| compound | space group | functional | volume per atom [Å³ per atom] |
|---|---|---|---|
| Ag8AlGa5 intermetallic | Pm | r²SCAN | 17.0 |
| CsKSiH6 | F-43m | PBEsol | 14.7 |